First-principles data

Within HSE06 on r2SCAN geometries, an O atom (bonded to 1 In, 1 Ga and 2 Zn; 2.86 Å from the defect) at an O vacancy holding one H (charge +1; as H on metal; the missing O was bonded to 3 Ga; nearest metals Ga at 1.9 Å, Ga at 2.3 Å, Ga at 2.3 Å, Zn at 2.5 Å and Ga at 3.4 Å) in amorphous In-Ga-Zn-O (In:Ga:Zn = 1:2:1) (remark: such values missed their lab check; a learned potential made the glass) is found to have a C_Q(¹⁷O) of -3.78 MHz. Within harmonic transition-state theory on r2SCAN+rVV10//rev-vdW-DF2, the reaction Al(CH3)3* + CuCl* → Al(CH3)3Cl* + Cu* on Cu(111) (remark: the same calculation in rev-vdW-DF2 missed its lab check on barriers; the path may rise further; a lower minimum than the products' lies just after the saddle; only an estimate, as no saddle converged) is found to have a log10 of the reverse rate constant in s⁻¹ at 300 °C, per site at unit coverages of 13.1. Within RPBE, LiRhAl2 (Fm-3m) (remark: not checked against measurements) is found to have a combined area of the spin-up and spin-down Fermi surfaces of 35.7 Å⁻², a ⟨v_F⟩ of 8.65 ×10⁵ m/s and an electronic density of states at the Fermi energy, N(E_F) of 0.378 states/(eV atom). the reaction Ti(cyclo[CCHCHCHCH])(Cp)* → Ti(Cp)* + cyclo[CCHCHCHCH]* on Si-terminated C49-TiSi2(021) (axes a < c < b) was studied in RPBE//rev-vdW-DF2 (remark: this method puts whole depositions too far uphill), where its ΔE_rxn (species adsorbed separately) equals 0.43 eV. Within LDA, wz-AlN with a cation-site Lu concentration of 33.3% (film orientation (0001), +1% biaxial strain, Al32Lu16N48 simulation cell, one quasi-random structure) (remark: the same calculation in r2SCAN+rVV10 missed its lab check) is found to have a k_t² of 23.1 %. HfCpN adsorbed on Hf/N-terminated HfN(100) was studied in rev-vdW-DF2 (remark: the program warned about an electronic state), where its adsorbate net charge from Bader charge analysis equals -0.67 e, its ΔΦ upon adsorption (1 adsorbate per 1.03 nm²) equals 0.70 eV and its highest-frequency harmonic mode of the adsorbate equals 3148 cm⁻¹. the reaction of AlF3 with SiHCl3 to form Al(SiCl3)F2 and HF in the gas phase was studied in transition-state theory with Eckart tunneling on PBE0-D3(BJ)//ωB97X-D3(BJ) (remark: not checked against measurements), where its log10 rate constant (cm3 molecule-1 s-1, 100 °C, high-P limit) equals -35.0, its log10 rate constant (cm3 molecule-1 s-1, 200 °C, high-P limit) equals -30.5, its log10 rate constant (cm3 molecule-1 s-1, 300 °C, high-P limit) equals -27.6 and its log10 rate constant (cm3 molecule-1 s-1, 400 °C, high-P limit) equals -25.5. The reaction H* + H* → H2(g) (recombinative desorption) at neighbouring atoms of two dimers in one row (Ge-H and Ge-H) on otherwise clean Si(001)-2×1 (2.36 nm² cell) was studied in transition-state theory on HSE06-D3(BJ)//r2SCAN+rVV10 (remark: r2SCAN+rVV10 missed its lab check on barriers; a state with two lone dangling bonds may have a lower, spin-polarized form), where its log10 k (k in s⁻¹) at 400 °C equals 1.0, its log10 k (k in s⁻¹) at 600 °C equals 3.8, its log10 k (k in s⁻¹) at 800 °C equals 5.6 and its log10 k (k in s⁻¹) at 1000 °C equals 6.8. the reaction POF3* → PF2O* + F* on Rh(211) was studied in optB88-vdW//rev-vdW-DF2 (remark: the same calculation in rev-vdW-DF2 missed its lab check), where its transition-state energy relative to the adsorbed reactant equals 0.16 eV and its transition-state energy relative to the gas-phase reactant equals -0.73 eV. Within HSE06, Cl_{Si} in diamond cubic elemental silicon (charge +2, spin 1/2, about C2v symmetry, nucleus: Si with 3 Si at 2.31 to 2.32 Å, with the most spin, mean of 2 alike) (remark: the isotropic part lacks core polarization) is found to have a ²⁹Si a_iso of -44.8 MHz and a ²⁹Si anisotropic hyperfine parameter b (with A∥ = a + 2b) of -27.0 MHz. Within r2SCAN+rVV10, interstitial C in zinc-blende InAs (F-43m) is found to have a shortest C–As separation, defect charge +1 of 1.89 Å. La-doped polar orthorhombic HfO2 (Pca2₁) with La on 6.25% of cation sites and charge-compensating vacancies on 1.56% of O sites (fully relaxed, single Hf30La2O63 SQS) was studied in r2SCAN+rVV10 (remark: not checked against measurements), where its ⟨ε_∞⟩ equals 4.71. Within r2SCAN-D4//ωB97X-D3(BJ), gas-phase H⁺ formation via e⁻ + HBr → Br + H⁺ + 2e⁻ (remark: not checked against measurements) is found to have a 0 K thermochemical limit for the reaction of 17.30 eV. Within rev-vdW-DF2, the Co(CO)2 adsorbate on the Al/Co-terminated CoAl(110) facet (remark: this method missed its lab check) is found to have an energy of formation from Co(s), CH4(g), H2O(g) and H2(g) of 2.25 eV. The V_{O}-V_{Sn} associate in rutile tin(IV) oxide (charge -2, atom: O with 2 Sn at 1.92 to 1.94 Å, 2.2 Å from the defect) was studied in r2SCAN, where its ground-state q_Bader(O) equals -1.24 e and its Bader charge difference Δq of O (defective minus pristine crystal) equals 0.05 e. Within r2SCAN-D4//ωB97X-D3(BJ), the gas-phase ion-pair formation e⁻ + TiCl3(NHtBu) → TiCl3⁻ + NHtBu⁺ (rearranged) + e⁻ (remark: not checked against measurements) is found to have a 0 K thermochemical limit for the reaction of 6.63 eV. The reaction B-N + H2 → B-H + H-N of one molecule with one B-N bond in non-crystalline sp² BN (mean of representative bonds, n = 3) was studied in PBE0-D3(BJ) on r2SCAN+rVV10 geometries (remark: barely checked against measurements; the glass is a bond-switching model; probably about 0.2 eV too low, to judge by coupled cluster on molecules; at some sites the attacked bond doesn't fully break), where its saddle-point energy (isolated molecule + pristine glass taken as zero) equals 1.82 eV and its reaction barrier measured from the molecule's most stable state beside the bond equals 1.52 eV. Ga_{Mo} in 2H-moly disulfide (P63/mmc) (each chemical potential set to the energy per atom of the pure element) was studied in HSE06 (remark: a lower state may be missing; a hybrid suits this metal reservoir poorly; not checked against measurements), where its formation energy in the -2 charge state with the Fermi level at the valence band maximum equals 6.24 eV. A surface W atom (bonded to 10 W, and to Si of the adsorbate; 0.1 Å above the adsorbate-free surface's top heavy atom) beside the adsorbed product of the step SiH2Cl2 → SiH2Cl* + Cl* on W(110) (clean surface) (coverage 0.88 × 10¹⁴ cm⁻²) was studied in PBEsol ΔSCF on r2SCAN+rVV10 geometries (remark: its lab check passed, but had no case like this; the product may have lower forms), where its W 4f7/2 core-level binding energy (CLBE, Fermi-level reference, aligned to one measured peak) equals 31.13 eV and its E_B(W 4f7/2) − E_B(substrate W 4f7/2) equals -0.26 eV. orthorhombic NbNiAs (Pnma) (DFT-r2SCAN optimised structure, b_0 < a_0 < c_0) was studied in r2SCAN+SOC + Boltzmann transport with a constant mean free path (remark: the same calculation in r2SCAN missed its lab check), where its Hall carrier density at 295 K from the absolute value of the average Hall coefficient equals 0.368 ×10²² cm⁻³ and its carrier Hall mobility normalised to a mean free path of 1 nm at 295 K equals 3.41 cm² V⁻¹ s⁻¹. a pair of neutral Ca and Y atoms in vacuum (spin-polarized (unrestricted), lowest state found) was studied in scalar-relativistic PBE0 (remark: unlike r2SCAN's), where its net number of unpaired electrons at 0.7 Å equals 1 and its net number of unpaired electrons at 2 Å equals 1. H_{i} in monoclinic hafnium(IV) oxide (charge state +1, free-carrier scattering neglected, directionally averaged) was studied in HSE06 (partly with r2SCAN force constants) + T-matrix and Boltzmann transport (remark: the same calculation in r2SCAN missed its lab check on dopants that give free carriers; the defect's scattering is probably a little low; the host's anharmonic force constants fit less well than usual), where its defect density threshold for 10% suppression of κ_ph at T = 300 K equals 2.5e+20 per cm³. the reaction Ru(PhEt)(chd)(g) + 14 O2(g) → Ru(s) + 14 CO2(g) + 9 H2(g) (PhEt: ethylbenzene, chd: 1,3-cyclohexadiene) was studied in ωB97M(2) with measured sublimation enthalpies (remark: the same calculation in ωB97M-V missed its lab check), where its reaction enthalpy ΔH at T = 298 K equals -57.60 eV. Within scalar-relativistic Hartree-Fock, a pair of neutral B and Ge atoms in vacuum (spin-polarized (unrestricted), lowest state found) (remark: unlike r2SCAN's) is found to have a net number of unpaired electrons at 1.4 Å of 3 and a net number of unpaired electrons at 1.5 Å of 3.